First-principles data

crystal	space group	case	theory	density of states within about 0.4 eV of the Fermi level [states/eV per atom]
δ-dinickel silicide	-	-	mBEEF	0.392
Zr3Ni4Ge2Si2	Immm	(010) biaxial strain, ε_∥ = +3%, ε_⊥ = 0	r²SCAN-L	0.439